Computed values

With transition-state theory on optB88-vdW//r2SCAN+rVV10, we obtain for the reaction [C4H9S]* + TaCl5 → Cl* + [C4H9S]TaCl4 at a full inhibitor layer of butanethiol (bound by BuSH → C4H9S* + ½ H2; 6.1 per nm²), less one molecule per cell, on bare W(110) (1.48 nm² cell, gas at 10 Pa) (remark: not checked against measurements; from a constrained structure, not a true saddle; other bonds change too; the adsorbed precursor is ionized, so this holds only at about one per cell; the reference layer relaxed to a lower form; the top may be a constrained point on the way into the layer; with estimated vibrations) an activation energy for reaction out of the adsorbed state from the Arrhenius equation at 400 °C of 1.28 eV and a log10(k/s⁻¹) from the adsorbed state at 400 °C of 2.8.
Calculations on H2 adsorbed on TiN(111), with a full layer of O in the places of the next N, and H on one O in three, carrying the product of Ru(chd)(CO)3 → Ru(chd)(CO)2* + CO (lateral cell area: 0.93 nm²) with transition-state theory on r2SCAN+rVV10 (remark: not checked against measurements) yield an Arrhenius Ea for molecular desorption at 250 °C of 0.02 eV, a lg(A/s⁻¹) for desorption of the undissociated molecule, T = 250 °C of 12.9, a log10(k_des/s⁻¹) for molecular desorption at 150 °C of 12.7, a log10(k_des/s⁻¹) for molecular desorption at 250 °C of 12.8, a log10(k_des/s⁻¹) for molecular desorption at 350 °C of 12.8 and a log10(k_des/s⁻¹) for molecular desorption at 450 °C of 12.8.
With HSE06-D3(BJ)//r2SCAN+rVV10, we obtain for the reaction O-H* + MoO2Cl2 → O-MoO2Cl* + HCl at a full inhibitor layer of bis(dimethylamino)dimethylsilane (bound by SiMe2(NMe2)2 + H* → SiC4H12N* + C2H7N; 1.7 per nm²), less one molecule per cell, on amorphous HfO2 with 6.7 OH per nm² (1.19 nm² cell) (remark: not checked against measurements; one patch of a glass that a learned potential made) a reaction energy from the separated reactants to the adsorbed products of -1.36 eV and a reaction energy to the fully separated products, referenced to the separated reactants of -0.80 eV.
Calculations on the reaction Ru(dmpd)2 → Ru(dmpd)* + dmpd* (Ru(dmpd)2 = bis(2,4-dimethylpentadienyl)ruthenium) at a full inhibitor layer of aniline (bound by aniline → C6H6N* + ½ H2; 5.4 per nm²) on bare Cu(111) (1.48 nm² cell, gas at 10 Pa) with transition-state theory on rev-vdW-DF2//r2SCAN+rVV10 (remark: not checked against measurements; a surface atom is drawn up, over an unknown barrier; from a constrained structure, not a true saddle; with estimated vibrations) yield an activation energy for reaction out of the adsorbed state from the Arrhenius equation at 250 °C of 3.23 eV, a log10(k/s⁻¹) from the adsorbed state at 250 °C of -16.7 and a log10 of the reactive sticking coefficient at 250 °C of -32.4.
With transition-state theory on rev-vdW-DF2//r2SCAN+rVV10, we obtain for the reaction O-H* + Ru(EtCp)2 → O-Ru(EtCp)* + EtCpH (Ru(EtCp)2 = bis(ethylcyclopentadienyl)ruthenium) at a full inhibitor layer of 3-hexyne (bound by hexyne + H* → C6H11*; 2.7 per nm²), less one molecule per cell, on amorphous MoO3 with 4.1 OH per nm² (a model of molybdenum's native oxide) (1.46 nm² cell, gas at 10 Pa) (remark: not checked against measurements; an unconfirmed saddle; one patch of a glass that a learned potential made; the separated products may be too high; with estimated vibrations) a common logarithm of the net per-site reaction rate in s⁻¹ at 150 °C, competition from other reactions ignored of -18.0, a common logarithm of the net per-site reaction rate in s⁻¹ at 250 °C, competition from other reactions ignored of -14.8 and a common logarithm of the net per-site reaction rate in s⁻¹ at 350 °C, competition from other reactions ignored of -12.6.
With rev-vdW-DF2//r2SCAN+rVV10, we obtain for the reaction Ru(tmm)(CO)3 → C7H5O3Ru* + H* (by C-H scission; Ru(tmm)(CO)3 = tricarbonyl(trimethylenemethane)ruthenium) at a full inhibitor layer of imidazole (bound by imidazole → C3H3N2* + ½ H2; 4.4 per nm²) on bare Ru(0001) slab (lateral cell area: 1.57 nm²) (remark: not checked against measurements; the inhibitors move aside, over an unknown barrier) a reaction energy from the separated reactants to the adsorbed products of 0.03 eV.
Calculations on the reaction MoCl5 → MoCl4* + Cl* at a full inhibitor layer of (dimethylamino)trimethylsilane (bound by SiMe3(NMe2) + H* → SiC3H9* + C2H7N; 2.8 per nm²) on hydroxylated wz-ZnO(0001) slab with a bridging OH surface density of 5.6 nm⁻² (lateral cell area: 1.44 nm²) with rev-vdW-DF2//r2SCAN+rVV10 (remark: not checked against measurements; in the adsorbed product the ligand only bridges to the surface; the polar slab has an unscreened field) yield a reaction energy from the separated reactants to the adsorbed products of 0.00 eV.
Calculations on the reaction C4H11O3Si* + H2 → Si(nBu)(OH)3 + H* at a full inhibitor layer of butyltrihydroxysilane (bound by Si(nBu)(OH)3 + NH2* → SiC4H11O3* + NH3; 3.4 per nm²) on a-Si3N4 with an areal density of 4.3 per nm² for NH2 and 4.3 per nm² for NH (surface cell area 1.16 nm², p = 10 Pa) with transition-state theory on r2SCAN+rVV10 (remark: this method missed its lab check on layers' densities and losses; its edge-sharing tetrahedra may be unusually reactive; one patch of a glass that a learned potential made; the slab has a lower form) yield a base-10 logarithm of the product desorption rate constant in s⁻¹ at 250 °C of 9.5 and a log10 of the reactive sticking coefficient at 250 °C of -30.4.
Calculations on tricarbonyl(1,3-cyclohexadiene)ruthenium adsorbed on bare cubic TaN(100), distorted (1.54 nm² cell) with r2SCAN+rVV10 (remark: not checked against measurements; a structure isn't fully relaxed; the ideal slab's distortion is peculiar to this cell) yield an adsorption energy for molecular (undissociated) adsorption, negative if favorable of -3.29 eV.
Calculations on the reaction GeCl4 → GeCl3* + Cl* (opening one of the surface's Si-Ge bonds) on 2×1 reconstruction of the Si0.5Ge0.5 (100) surface terminated with one hydrogen per dimerized atom (lateral cell area: 1.22 nm²) with HSE06-D3(BJ)//r2SCAN+rVV10 (remark: r2SCAN+rVV10 missed its lab check on barriers; a lower path may exist; one random arrangement of the alloy; other bonds change too) yield a reaction barrier from the adsorbed state of 1.64 eV and an energy of the transition state with respect to the separated reactants of 1.13 eV.
Calculations on RuO4 adsorbed on Si(110), with one H on each top Si atom (1.25 nm² cell, gas at 10 Pa) with transition-state theory on HSE06-D3(BJ)//r2SCAN+rVV10 (remark: not checked against measurements; a lower, reacted state exists; an electron probably moves on adsorption) yield a log10 of the equilibrium fractional coverage by the intact molecule at 250 °C, ignoring reactions of -8.2.
With transition-state theory on r2SCAN+rVV10, we obtain for the reaction O-[C6H11]* + MoO2Cl2 → O-MoOCl2(O[C6H11])* at a full inhibitor layer of 3-hexyne (bound by hexyne + H* → C6H11*; 2.7 per nm²), less one molecule per cell, on a-WO3 surface (4.1 OH nm⁻²) representing the native oxide of tungsten (surface cell area 1.46 nm², p = 10 Pa) (remark: not checked against measurements; one patch of a glass that a learned potential made; with estimated vibrations) a log10 of the prefactor of the reaction from the adsorbed state in s⁻¹ at 400 °C of 12.0 and a log10(k/s⁻¹) from the adsorbed state at 400 °C of -1.5.
With r2SCAN+rVV10, we obtain for the reaction C3H9Si* + HNMe2 → C5H15NSi + H* (HNMe2 = dimethylamine) at a full inhibitor layer of (dimethylamino)trimethylsilane (bound by SiMe3(NMe2) + H* → SiC3H9* + C2H7N; 0.7 per nm²) on methylated amorphous SiO2 as a model for SiOCH, with 2.8 Si–CH3 nm⁻² and 1.4 OH nm⁻² (lateral cell area: 1.45 nm²) (remark: one patch of a glass that a learned potential made; the slab may have a lower form) a dTS(Si–N) of the bond formed in the reaction of 1.90 Å, a dTS(H–O) of the bond formed in the reaction of 1.62 Å, a dTS(N–H) of the bond cleaved in the reaction of 1.05 Å, a dTS(Si–O) of the bond cleaved in the reaction of 2.38 Å, a lower bound on the imaginary frequency of the transition state of 94 cm-1 and a zero-point energy correction to the transition-state energy relative to the separated reactants of 0.08 eV.
Calculations on the reaction O-H* + hexyne → O-(hexyne·H)* (with one of the surface's O pulled off it and onto the C; hexyne = 3-hexyne) on Cu2O(100) with 5.6 bridging OH/nm² (model of native copper oxide) (lateral cell area: 1.43 nm²) with r2SCAN+rVV10 (remark: this method missed its lab check on barriers; a lower path may exist) yield a reaction barrier from the adsorbed state of 1.24 eV and an energy of the transition state with respect to the separated reactants of 0.44 eV.
Calculations on methoxo(methyl)bis(methylcyclopentadienyl)hafnium adsorbed on 4H-SiC(0001) surface with each outermost Si atom capped by a single H (surface cell area 0.98 nm², p = 10 Pa) with transition-state theory on HSE06-D3(BJ)//r2SCAN+rVV10 (remark: not checked against measurements; on the hexagonally stacked one of this polytype's two terraces) yield a log10 of the equilibrium fractional coverage by the intact molecule at 250 °C, ignoring reactions of -7.0.
Calculations on the reaction MoO2(acac)2 → MoO2(acac)* + acac* (MoO2(acac)2 = bis(acetylacetonato)dioxomolybdenum) on bare Pt(111) slab (lateral cell area: 1.67 nm²) with optB88-vdW//r2SCAN+rVV10 (remark: r2SCAN+rVV10 missed its lab check on barriers; a lower path may exist; a structure isn't fully relaxed; its electronic state is in doubt; the saddle covers only part of the step) yield an energy of the transition state with respect to the separated reactants of -0.32 eV.
Calculations on MoO2Cl2 adsorbed on a full inhibitor layer of aniline (bound by aniline → C6H6N* + H*; 2.7 per nm²) on bare Pnma-NiSi(010) (b < a, c) (surface cell area 1.13 nm², p = 10 Pa) with transition-state theory on r2SCAN+rVV10 (remark: not checked against measurements; the slab has a lower form; with estimated vibrations) yield a log10 of the equilibrium fractional coverage by the intact molecule at 400 °C, ignoring reactions of 0.0.
Calculations on (tert-butylimido)tris(dimethylamido)tantalum adsorbed on a full inhibitor layer of aniline (bound by aniline → C6H6N* + ½ H2; 2.6 per nm²) on bare Mo(110) slab (lateral cell area: 1.54 nm²) with transition-state theory on r2SCAN+rVV10 (remark: not checked against measurements; with estimated vibrations) yield an Arrhenius Ea for molecular desorption at 250 °C of 0.83 eV, a lg(A/s⁻¹) for desorption of the undissociated molecule, T = 250 °C of 19.8, a log10(k_des/s⁻¹) for molecular desorption at 150 °C of 9.8, a log10(k_des/s⁻¹) for molecular desorption at 250 °C of 11.7 and a log10(k_des/s⁻¹) for molecular desorption at 350 °C of 13.0.
With transition-state theory on HSE06-D3(BJ)//r2SCAN+rVV10, we obtain for the reaction MoOCl3* + H2 → MoHOCl2* + HCl on hydroxylated monoclinic ZrO2(-111), with 4.5 bridging OH per nm², carrying the product of O-H* + MoOCl4 → O-MoOCl3* + HCl (surface cell area 1.33 nm², p = 10 Pa) (remark: not checked against measurements) an activation energy for reaction out of the adsorbed state from the Arrhenius equation at 250 °C of 1.21 eV, a log10(k/s⁻¹) from the adsorbed state at 250 °C of -0.1, a log10(k_−1/s⁻¹) for the reverse step at 250 °C of 9.5 and a log10 of the reactive sticking coefficient at 250 °C of -13.2.
Calculations on the reaction HfCl4 → HfCl3* + Cl* at a full inhibitor layer of butanethiol (bound by BuSH + OH* → C4H9S* + H2O; 5.8 per nm²) on OH-terminated hexagonal La2O3(0001) at a coverage of 10.0 OH nm⁻² (surface cell area 1.20 nm², p = 10 Pa) with transition-state theory on ωB97M-V//r2SCAN+rVV10 (remark: not checked against measurements; an unconfirmed saddle; includes a rearrangement of the surface; other bonds change too; the inhibitors move aside, over an unknown barrier; the product can fall back, so it assumes a further step that takes 1 s; the slab has a lower form; the surface has many forms, and lower ones may exist; with estimated vibrations) yield a common logarithm of the net per-site reaction rate in s⁻¹ at 150 °C, competition from other reactions ignored of -25.6, a common logarithm of the net per-site reaction rate in s⁻¹ at 250 °C, competition from other reactions ignored of -23.4 and a common logarithm of the net per-site reaction rate in s⁻¹ at 350 °C, competition from other reactions ignored of -21.9.
Calculations on H2 adsorbed on a-Ta2O5 (4.7 OH/nm²) bearing O-MoH(C5H5)2* formed by O-H* + Cp2MoH2 → O-MoH(C5H5)2* + H2 (lateral cell area: 1.27 nm²) with transition-state theory on ωB97M-V//r2SCAN+rVV10 (remark: not checked against measurements; one patch of a glass that a learned potential made; the precursor's own reaction is doubtful; the slab has a lower form) yield a log10(k_des/s⁻¹) for molecular desorption at 150 °C of 12.7, a log10(k_des/s⁻¹) for molecular desorption at 250 °C of 12.8, a log10(k_des/s⁻¹) for molecular desorption at 350 °C of 12.8 and a log10(k_des/s⁻¹) for molecular desorption at 450 °C of 12.8.
With r2SCAN+rVV10, we obtain for the reaction [C4H9S]* + Ru(EtCp)2 → EtCp* + [C4H9S]Ru(EtCp) (Ru(EtCp)2 = bis(ethylcyclopentadienyl)ruthenium) at a full inhibitor layer of butanethiol (bound by BuSH → C4H9S* + H*; 2.5 per nm²), less one molecule per cell, on TiC (100), bare (lateral cell area: 1.21 nm²) (remark: not checked against measurements) a reaction energy to the fully separated products, referenced to the separated reactants of 2.18 eV.
With transition-state theory on HSE06-D3(BJ)//r2SCAN+rVV10, we obtain for the reaction O-H* + HfCp(NMe2)3 → O-Hf(NMe2)3* + CpH (HfCp(NMe2)3 = (cyclopentadienyl)tris(dimethylamido)hafnium) on wurtzite CoO(0001) with 5.7 bridging OH per nm² (a model of cobalt's native oxide) (1.40 nm² cell, gas at 10 Pa) (remark: r2SCAN+rVV10 missed its lab check on sticking probabilities; a higher saddle may lie on the way; a lower path may exist; includes a rearrangement of the surface; with estimated vibrations) a common logarithm of the net per-site reaction rate in s⁻¹ at 150 °C, competition from other reactions ignored of 1.0, a common logarithm of the net per-site reaction rate in s⁻¹ at 250 °C, competition from other reactions ignored of -0.3, a common logarithm of the net per-site reaction rate in s⁻¹ at 350 °C, competition from other reactions ignored of -1.3 and a common logarithm of the net per-site reaction rate in s⁻¹ at 450 °C, competition from other reactions ignored of -1.9.
Calculations on the initial uptake of MoCl5 with no inhibitor on bare Mo(110) versus α-cristobalite SiO2(101) with 4.9 Cl per nm² (precursor at 10 Pa) with transition-state theory on rev-vdW-DF2//r2SCAN+rVV10 (no better than guessing on published processes) (remark: this method missed its lab check on sticking probabilities; first steps on ideal surfaces, not a film's selectivity; the limits are for a further step that takes 1 s or no time; this approach missed its lab check on selectivity; uptake on Mo(110) may be too high) yield a lower limit of log10 of the uptake rate on Mo(110) over that on chlorinated cristobalite (400 °C) of 13.6, a lower limit of log10 of the uptake rate on Mo(110) over that on chlorinated cristobalite (550 °C) of 12.0, a upper limit of log10 of the uptake rate on Mo(110) over that on chlorinated cristobalite (400 °C) of 14.9 and a upper limit of log10 of the uptake rate on Mo(110) over that on chlorinated cristobalite (550 °C) of 15.1.
With transition-state theory on rev-vdW-DF2//r2SCAN+rVV10, we obtain for the reaction O-H* + MoO2(acac)2 → O-MoO2(acac)* + Hacac (MoO2(acac)2 = bis(acetylacetonato)dioxomolybdenum) at a full inhibitor layer of acetic acid (bound by AcOH + OH* → C2H3O2* + H2O; 5.4 per nm²) on amorphous Al2O3 with 7.2 OH per nm² (1.11 nm² cell, gas at 10 Pa) (remark: not checked against measurements; one patch of a glass that a learned potential made; the inhibitors move aside, over an unknown barrier; the reference layer relaxed to a lower form; the slab has a lower form; with estimated vibrations) a log10(k_−1/s⁻¹) for the reverse step at 250 °C of 3.3 and a log10 of the reactive sticking coefficient at 250 °C of -28.1.
With transition-state theory on optB88-vdW//r2SCAN+rVV10, we obtain for H2 adsorbed on amorphous TiO2 with 4.1 OH per nm², carrying the product of Ru(acac)2(CO)2 → Ru(acac)2(CO)* + CO (surface cell area 1.46 nm², p = 10 Pa) (remark: not checked against measurements; one patch of a glass that a learned potential made) a log10 of the equilibrium fractional coverage by the intact molecule at 250 °C, ignoring reactions of -7.9.